First-principles data

r2SCAN+rVV10 gives a top Ba atom (originally bonded to 7 F) carrying 2 py (py = pyridine) on (111) facet of BaF2 (surface unit cell of 1.48 nm²) (remark: a state may be metastable) a Bader charge on Ba of 1.72 e, a total ligand charge from Bader analysis of 0.03 e, a Ba atom outward displacement of 0.21 Å, a shortest surface bond of the Ba atom of 2.66 Å and a Nb(Ba–surface), remaining of 7.